Calculated properties

| compound | symmetry | system | theory | remark | result |
|---|---|---|---|---|---|
| Sc₄Si₃GeO₁₄ | No. 166 | - | MS-B86bl | - | median optical excitation energy 9.400 eV |
| Sc₂MnAgC | No. 123 | - | MVS | - | spectral reflectance at 589 nm 39.23 %; refractive index n (λ = 589 nm) 2.513; k (589 nm) 2.050; refractive index n (λ = 193 nm) 1.587; k (193 nm) 1.789 |
| CoZr₄N₅ | No. 87 | ↑↓↑↓ spin stacking of (110) planes | r2SCAN | - | magnetization M 0.0 Bohr magnetons per atom |
| KLuO₂ | No. 194 | - | PBEsol | - | formation energy from the elements -2.8 eV per atom |
| Si₃GeC₂ | No. 36 | - | LDA | - | electron effective mass m* 0.30 m₀ |
| Sr2Au6In | Fm-3m | at 2 GPa | HSE06 | - | DOS near EF (about ±0.2 eV) 0.182 states/eV per atom |
| Ba₄Au₂BiP | No. 47 | - | r2SCAN | - | lowest optical-branch frequency at the BZ center (negative for an imaginary mode) 34.07 cm⁻¹ |
| CaHF (calcium fluoride hydride) | No. 93 | - | r2SCAN | - | mean atomic volume 13 Å^3/atom |
| K2SnAs2 | Ibam | +1.6% uniaxial strain along [010] | DSH | - | calculated smallest valence-to-conduction band gap at the same k-point 2.103 eV |
| CsCuC2 | P4/mmm | - | PBEsol | - | k (193 nm) 0.376 |
| SrCaMg₄O₆ | No. 12 | +1.5% (001) biaxial strain | PBEsol | - | strain energy Es 4.153 meV atom⁻¹; direction-averaged in-plane stress σip (positive for tension) 3.897 GPa |
| Cd₄Hf₃SnO₁₂ | No. 2 | -1.5% uniaxial strain parallel to [001] | r2SCAN | - | strong-absorption edge at α = 10 × 10⁴ cm⁻¹ 4.282 eV; spectral reflectance at 589 nm 13.57 %; refractive index n (λ = 589 nm) 2.166; k (589 nm) 0.000; refractive index n (λ = 193 nm) 2.595; k (193 nm) 0.982 |
| Ag2CdGeS3Se | Cm | - | HSE06 | - | compression modulus 55 GPa |
| InScAl₂N₄ | No. 119 | - | r2SCAN | - | electron effective mass m* 0.53 m₀ |
| MnAg₅ | No. 38 | - | HSE06 | not the ground state | calculated band gap 0.0 eV |
| HfTiAu₂ | No. 12 | +3.6% strain along the [100] axis, no transverse cell relaxation | HSE06 | - | DOS near EF (about ±0.2 eV) 0.334 states/eV per atom; spin polarization ratio near the Fermi energy -2.49 %; maximum site-projected spin moment 1.325 Bohr magnetons |
| Mg₂ZrRh₄Ge | No. 123 | - | AM05 | - | DOS near EF (about ±0.2 eV) 0.276 states/eV per atom |
| C₁₄H₁₄N₄O₆ | No. 2 | - | MS0 | - | calculated smallest valence-to-conduction band gap at the same k-point 2.553 eV |
| Au₄Ge | No. 121 | lattice parameters set to Au₄Si values | r2SCAN | - | average distance from each atom to its closest neighbor 2.528 Å; avg. NN distance at the Ge site (8 neighbors) 2.535 Å |
| ZrPt₂Se₆ | No. 162 | - | MS-PBEl | doubtful: it includes the strain energy of another functional's geometry | formation energy from the elements -0.6 eV per atom |
| CaLaAg₂Pb₂ | No. 164 | - | PBEsol | - | calculated band gap 0.0 eV |
| Pu₂O₂S (plutonium(III) oxysulfide) | No. 164 | +0.8% uniaxial strain parallel to [0001] | PBEsol | without LO-TO splitting | highest phonon wavenumber at q = 0 (without LO–TO splitting) 398 cm⁻¹ |
| C₆N₆O₃ | No. 4 | at p = 2 GPa | MS0 | - | electron effective mass m* 2.21 m₀ |
| Zr3Ti3Sn2 | P-6m2 | - | MACE-MPA-0 (machine-learned potential) | - | formation energy from the elements -0.3 eV per atom |
| ScAuAl | P-62c | +1.6% biaxial strain in the (10-10) plane, other dimensions held | SG4 | - | DOS near EF (about ±0.4 eV) 0.479 states/eV per atom; direction-averaged in-plane stress σip (positive for tension) 3.829 GPa |
| Ca₃Al₂S₅Se | No. 146 | - | PBEsol | - | formation energy from the elements -1.5 eV per atom |
| YGa₄ | No. 11 | - | r2SCAN | - | formation energy from the elements -0.5 eV per atom |
| Mo₃Ga₂ | No. 127 | - | PBEsol | - | calculated band gap 0.0 eV |
| SrMgAg₂Ga₂ | No. 164 | - | PET-OMat-S (machine-learned potential) | - | C44 20.50 GPa; VRH Poisson's ratio 0.280; polycrystalline P-wave velocity 3.700 km/s; transverse acoustic velocity vT in polycrystalline form 2.046 km/s; Debye temperature from elastic constants 240.5 K |
| Cs₃Na₃Bi₂ | No. 156 | - | HSE06 | - | calculated smallest valence-to-conduction band gap at the same k-point 0.163 eV |
| CoPtNi4Si6 | Pmm2 | - | r2SCAN | - | DOS near EF (about ±0.4 eV) 0.219 states/eV per atom |
| CdCu₂O₃ | No. 65 | - | r2SCAN | doubtful: it includes the strain energy of another functional's geometry | formation energy from the elements -0.7 eV per atom |